Within r2SCAN with HSE06 band edges, Zr(Pr) in Na5Pr4Si4O16F (I-4, no. 82) (remark: further charges may be stable; 4f levels left out) is found to have a (0/1+) charge transition level above the VBM of 5.31 eV and a (0/1+) charge transition level below the CBM of 0.93 eV.
V(O) in PdTiO4 (I4_1md, no. 109) (site 8b at 0 0.3 0.5) was studied in HSE06 (remark: further charges may be stable), where its (0/1+) charge transition level above the VBM equals 1.40 eV and its (0/1+) charge transition level below the CBM equals 0.76 eV.